{"formula": "an O dangling bond (backed by one Si) with added CH3 near the interface of SiO2 on the polar faces of 4H-SiC", "case": "3.3 Å into the amorphous SiO2 from interface 1, the Si face, (0001), of 4H-SiC against SiO2", "xc": "hybrid DFT (HSE06)", "remark": "one site in one model; a metastable level; a lower structure may be missing; the carrier is trapped on other atoms nearby; this method missed its lab check", "ε(+2/+1) − E_VBM, 4H-SiC [eV]": 1.19, "ε(+1/0) − E_VBM, 4H-SiC [eV]": 0.18}